DFT results

[r²SCAN] amorphous InGaZnO4 (cooled at 270 K/ps), Zn atom (bonded to 4 O; 3.02 Å from the defect) at interstitial H (charge -1; as a hydroxyl; nearest metals Ga at 2.3 Å, Ga at 2.6 Å, In at 2.9 Å, Ga at 2.9 Å and Zn at 3.0 Å) (remark: such values missed their lab check; a learned potential made the glass; metals trap two of the electrons, and in HSE06 such forms are almost never as stable as charge +1; includes a lasting rearrangement of the glass): C_Q (e²qQ/h) of ⁶⁷Zn = -21.6 MHz, asymmetry ηQ of the quadrupole coupling tensor = 0.33